Computed values

We ran DFT-r2SCAN on tetragonal CdAs2 in I4122, no. 98 and found that its volume is 25.4 Å³/atom.